Q: What does LAK give for BaSnSeTe (Pmm2) (remark: doubtful: it includes the strain energy of another functional's geometry)?
A: The formation energy is -1.2 eV per atom.

Task: estimate the SevenNet-0 (machine-learned potential) result for Cd2HgSSe2 (P3m1).
Answer: formation energy -0.5 eV per atom

Q: What does r2SCAN give for KLiZnO₂ (P3m1)?
A: The formation energy is -1.7 eV per atom.

Task: estimate the PET-MAD-S 1.6 (machine-learned potential) result for Cs2SeF2Br4 (I4/mmm).
Answer: formation energy -1.6 eV per atom

Task: estimate the rVV10 result for ZrTi₂SSe₅ (Cm).
Answer: formation energy -1.2 eV per atom

Q: What does PBEsol give for antiperovskite Ca₃SnO (Pm-3m)?
A: The formation energy is -1.7 eV per atom.

Task: estimate the r2SCAN result for Co₂Ni₃Ru₃ (Immm).
Answer: formation energy 0.2 eV per atom

Q: What does MACE-MPA-0 (machine-learned potential) give for MgCdHgZnS₄ (Pm)?
A: The formation energy is -0.7 eV per atom.

Q: What does PBEsol give for BaMgO2 (P4/nmm)?
A: The formation energy is -2.7 eV per atom.

Q: What does PBEsol give for RuNiP (P-62m)?
A: The formation energy is -0.6 eV per atom.

Q: What does PBEsol+D3(BJ) give for CaAg₂GeS₄ (I222) (remark: doubtful: it includes the strain energy of another functional's geometry)?
A: The formation energy is -0.8 eV per atom.

Q: What does LDA give for In₂Ga₂PSbAs₂ (Pm)?
A: The formation energy is -0.2 eV per atom.

As measured, Ni3Si (Pm-3m) has a formation enthalpy of -149 kJ/mol (298 K).
Q: What does PBEsol give for Ni3Si (P63/mmc)?
A: The formation energy is -0.5 eV per atom.

Task: estimate the optB88-vdW result for NbAuAl₂ (P4/mmm).
Answer: formation energy -0.4 eV per atom

Task: estimate the PET-MAD-S 1.6 (machine-learned potential) result for RbPbSbBr₅Cl (P1).
Answer: formation energy -1.3 eV per atom

Q: What does PBEsol give for Mg3PCl3 (Pm)?
A: The formation energy is -1.3 eV per atom.

Task: estimate the PET-OMat-S (machine-learned potential) result for TiZrAg (I4mm).
Answer: formation energy -0.1 eV per atom

Q: What does PBEsol give for Na₂BaSnBr₆ (R3)?
A: The formation energy is -1.6 eV per atom.

Q: What does r2SCAN+D3(BJ) give for Ca₂Cd₃Se₄Te (Cm) (remark: doubtful: it includes the strain energy of another functional's geometry)?
A: The formation energy is -1.2 eV per atom.

Q: What does r2SCAN give for RbS₃Br (R3m)?
A: The formation energy is -0.4 eV per atom.

Task: estimate the MS1 result for HfThSi₂O₈ (I-4m2).
Answer: formation energy -3.3 eV per atom

Task: estimate the r2SCAN result for TaPt₆Si₄ (P-6m2).
Answer: formation energy -0.6 eV per atom

Task: estimate the PBEsol result for Ti2Ru2CN (Imm2).
Answer: formation energy -0.5 eV per atom

Q: What does PBEsol give for kesterite Cu2ZnGeS4 (I-4)?
A: The formation energy is -0.5 eV per atom.